Computed values

hexagonal copper monoxide (P6₂22, No. 180)
functional: r2SCAN+U
magnetic moment: 0.0 μB per atom